Simulation summary

## BaPd<sub>2</sub>Sb<sub>2</sub> (barium palladium antimonide) (P4/nmm), relaxed using the r2SCAN functional
r2SCAN+SOC results
⟨v<sub>F</sub>⟩: 5.51 ×10⁵ m/s

## interstitial H in amorphous In-Ga-Zn oxide (In:Ga:Zn = 3:2:1), 174-atom sample no. 8
r2SCAN results
remark: a learned potential made the glass; not checked against measurements; the RPA puts such levels lower in energy; the trap may ionise in a larger cell
CTL (+1/-1) depth from the CBM, most stable site at each charge: -0.71 eV

## amorphous In-Ga-Zn-O (In:Ga:Zn = 2:2:1), O atom (bonded to 2 In and 1 Ga at 1.86 to 2.16 Å), pristine structure from quench run 5
r2SCAN with semicore states results
remark: such values missed their lab check; a learned potential made the glass
oxygen-17 quadrupolar coupling C_Q: 5.27 MHz

## a-InGaZnO<sub>4</sub> cooled at a rate of 270 × 10¹² K/s, O atom (bonded to 1 Ga and 2 Zn; 3.45 Å from the defect) at an O vacancy holding one H (charge +1; as H on metal; the missing O was bonded to 1 Ga and 3 Zn; nearest metals Ga at 1.8 Å, Zn at 2.1 Å, Zn at 2.3 Å, Zn at 2.8 Å and Zn at 2.9 Å)
LAK on r2SCAN geometries results
remark: such values missed their lab check; a learned potential made the glass
oxygen-17 quadrupolar coupling C_Q: 3.72 MHz

## Si_3≡Si• centre near the interface of SiO<sub>2</sub> on Si<sub>0.75</sub>Ge<sub>0.25</sub>(001) strained to Si, 0.8 Å into the Si0.75Ge0.25 from interface 2, total charge -1, reaction: Si-H + H in a bond of the channel → bare Si + H2
r2SCAN results
remark: one path at one site in one model; the bonds that change differ from those named; the products have a lower arrangement; the same calculation in HSE06 missed its lab check
energy of the final state relative to the neutral dangling bond alone, H2 in the gas and an electron at the conduction edge of Si0.75Ge0.25: 0.53 eV

## MoO(OH)Br<sub>2</sub>* + H* -> MoOBr<sub>2</sub>* + H<sub>2</sub>O* on Mo (111)
optB88-vdW//rev-vdW-DF2 results
remark: the same calculation in rev-vdW-DF2 missed its lab check; the barrier may be far too high, as the path may not begin at the reactant's lowest pose; only an estimate, as no saddle converged; further bonds break past the saddle
ΔE‡ from the separately adsorbed reactants: 1.28 eV

## clean (0001) face of Al<sub>2</sub>O<sub>3</sub> in the alpha phase, I atom (bonded to Hf, and to Al of the surface; one of 3 alike) of intact adsorbed HfI4, adsorbed at an areal density of 0.73/nm²
PBEsol ΔSCF on r2SCAN+rVV10 geometries results
remark: its lab check passed, but had no case like this; at best metastable, as a reacted form is lower
binding energy E<sub>b</sub> of the iodine 3d5/2 level with respect to the vacuum level of the surface without adsorbates (calibrated to one measured line): 624.95 eV

## Al<sub>7</sub>BN<sub>8</sub> (Cm), Y<sub>Al</sub> defect, ordered alloy, 4b site with 4 N nearest neighbors at an average distance of 1.90 Å, chemical potentials set to those of the pure elements
r2SCAN with HSE06 band edges results
remark: not converged with the cell's size; not checked against measurements
formation energy with the Fermi level at midgap: 1.44 eV
most stable charge state with the Fermi level at midgap: 0.00 e

## Be-doped 180° (010) domain wall (Be on the Hf site) in the polar orthorhombic Pca2_1 phase of Hf<sub>0.5</sub>Zr<sub>0.5</sub>O<sub>2</sub>, for a defect in the -2 charge state at (0, 0, 0) of the nonpolar parent cell, one per 53 Å² of Pbca-like wall, tetragonal distortion inverted, polar layers in registry, cation layers alternating along c
PBEsol on r2SCAN+rVV10 geometries results
remark: not checked against measurements; the two domains differ here, though by symmetry they shouldn't; uncorrected for its images' field, which can attract the wall
E<sub>b</sub> to the domain wall (positive if attractive): -0.003 eV
abs(E<sub>domain</sub> 1 − E<sub>domain</sub> 2) of the defect: 0.014 eV

## diamond cubic Si, (Ge<sub>Si</sub>–C<sub>i</sub>) defect complex, charge -1, spin 1/2, about Cs symmetry, nucleus: Si with 1 C at 1.80 Å and 3 Si at 2.32 to 2.44 Å, 2.72 Å from the atom with the most spin
HSE06 results
remark: the isotropic part lacks core polarization
isotropic part of the ²⁹Si hyperfine tensor: -48.6 MHz
²⁹Si dipolar hyperfine coupling T (A∥ = a<sub>iso</sub> + 2T): -0.79 MHz

## β-Si3N4 (P63/m), N on Si's site, net spin 0 μB at charge -3 and 1 μB at charge -4, in a metastable form at charge -3
DD-r2SCAN results
remark: a lower electronic state was found; one charge is never the lowest (negative U); the same atoms are lower as another defect; an unsure charge correction; one vibration describes it poorly; such values missed their lab check
Huang–Rhys factor for lattice relaxation after the charge-state change -4 → -3, evaluated in charge state -3: 22
effective harmonic phonon energy of the q = -3 potential energy curve in the -3/-4 configuration coordinate diagram: 59 meV
effective harmonic phonon energy of the q = -4 potential energy curve in the -3/-4 configuration coordinate diagram: 55 meV
emission FWHM at 0 K for hole capture in charge state -4: 0.48 eV

## (110)Si/SiO<sub>2</sub> structure, Si atom (bonded to 4 O at 1.57 to 1.74 Å; 2.3 Å from the defect's centre; 2.3 Å into the amorphous SiO2 from the interface) at interstitial H (charge +1; 1.2 Å into the amorphous SiO2 from the interface) in a stack
r2SCAN ΔSCF on HSE06 geometries results
remark: atoms' shifts narrowly missed their lab check; one small model of the interface; the frozen core made Si's shifts 12% too large in test molecules; includes this model's interface dipole
Si 2p binding energy shift with respect to the average in the interior of defect-free silicon: 4.91 eV